At the GGA-PBE level, RhAg (P4/mmm) (remark: doubtful: the cell and its end members may not have kept one structure) shows a mixing energy relative to Rh and Ag in the Fm$\bar{3}$m structure of 326.7 meV atom⁻¹.
According to rSCAN, AgRh3 (Pm-3m) (remark: doubtful: it includes the strain energy of another functional's geometry) has a mixing energy relative to Rh and Ag in the Fm$\bar{3}$m structure of 280.3 meV atom⁻¹.